First-principles data

HSE06 on r2SCAN geometries gives an In atom (bonded to 6 O; to 5 O without the defect; 3.60 Å from the defect) at interstitial H (charge -1; as H on metal; nearest metals Ga at 1.7 Å, In at 2.0 Å, In at 2.7 Å, Ga at 3.0 Å and In at 3.6 Å) in a-InGaO (In:Ga = 1:1) (remark: such values missed their lab check, which had only other elements; a learned potential made the glass; usually not the lowest form at this charge) a quadrupole coupling C_Q of ¹¹⁵In of 234 MHz.